Cs2PtF4Cl2 (100) (space group I4/mmm) (3.5 Å thin film) was studied in HSE12, where its electron affinity (EA) equals 3.5 eV.